r2SCAN+D4 gives AsS3 (space group C2, #5) a density ρ of 2.69 g/cc and an energy relative to competing phases of 28 meV atom⁻¹.

r2SCAN+rVV10 gives AlPS4 (space group P-42c) a density ρ of 1.95 g/cc, an energy relative to competing phases of 36 meV atom⁻¹ and a cohesive energy of 3.92 eV/atom.

r2SCAN+rVV10 gives Mg2CdF6 (space group R-3) a density ρ of 4.09 g/cc, an energy relative to competing phases of 162 meV atom⁻¹ and a cohesive energy of 4.40 eV/atom.

DFT (r2SCAN) predicts that strontium beryllium scandium fluoride (SrBeScF7) (space group P21/m, #11) has a density ρ of 2.84 g/cc, an energy relative to competing phases of 83 meV atom⁻¹ and a cohesive energy of 5.55 eV/atom.

DFT (r2SCAN) predicts that MoTiLaSrO6 (space group P21, #4) has a density ρ of 6.17 g/cc and a cohesive energy of 6.45 eV/atom.

r2SCAN+D4 predicts that GeSb4Se4 (space group P-3m1, #164) has a density ρ of 5.87 g/cc, an energy relative to competing phases of 39 meV atom⁻¹ and a density of states at the Fermi energy of 0.01 per eV per atom.

r2SCAN+rVV10 predicts that eta-Hf3N2 (space group R-3m, #166) has a density ρ of 13.60 g/cc, a cohesive energy of 7.61 eV/atom and a density of states at the Fermi energy of 0.251 per eV per atom.

DFT (r2SCAN) gives CsRuP2O8 (space group P-3, #147) a density ρ of 3.78 g/cc, an energy relative to competing phases of -12 meV atom⁻¹ and a cohesive energy of 5.04 eV/atom.

r2SCAN+rVV10 predicts that thallium calcium silver telluride (TlCaAgTe2) (space group I-4m2, #119) has a density ρ of 6.21 g/cc, an energy relative to competing phases of 179 meV atom⁻¹ and a cohesive energy of 3.29 eV/atom.

r2SCAN+U predicts that sodium nickel cobalt oxide (Na2NiCoO4) (space group P2/m, #10) has a density ρ of 4.93 g/cc and an energy relative to competing phases of 11 meV atom⁻¹.

DFT (r2SCAN) gives intermetallic MnPd2 (space group Pnma, #62) a density ρ of 9.95 g/cc, an energy relative to competing phases of 43 meV atom⁻¹, a cohesive energy of 4.22 eV/atom and a density of states at the Fermi energy of 0.28 per eV per atom.

optB86b-vdW predicts that cesium silver bromide (CsAgBr2) (space group Cmcm, #63) has a density ρ of 5.01 g/cc and an energy relative to competing phases of -7 meV atom⁻¹.